First-principles data

Q: What does r²SCAN+rVV10//rev-vdW-DF2 give for the reaction Ru(EtCp)2(g) + 14 (CH3)2NNH2(g) → Ru(s) + 14 CH3NCH2(g) + 14 HCN(g) + 23 H2(g) (remark: this method missed its lab check, putting depositions too far uphill)?
A: The ΔEel for the reaction is 30.70 eV, the Gibbs reaction energy at 200 °C, all gases at 1 bar each is -1.21 eV, the Gibbs reaction energy at 300 °C, all gases at 1 bar each is -6.45 eV and the Gibbs reaction energy at 400 °C, all gases at 1 bar each is -11.76 eV.

Q: What does RPBE//rev-vdW-DF2 give for the reaction Mo(acac)3(g) + 18 N2O(g) → Mo(s) + 9 CO2(g) + 6 CO(g) + 21/2 H2(g) + 18 N2(g) (acac: acetylacetonate) (remark: this method missed its lab check, putting depositions too far uphill)?
A: The ΔEel for the reaction is -33.43 eV, the Gibbs reaction energy at 200 °C, all gases at 1 bar each is -53.12 eV, the Gibbs reaction energy at 300 °C, all gases at 1 bar each is -56.55 eV and the Gibbs reaction energy at 400 °C, all gases at 1 bar each is -60.03 eV.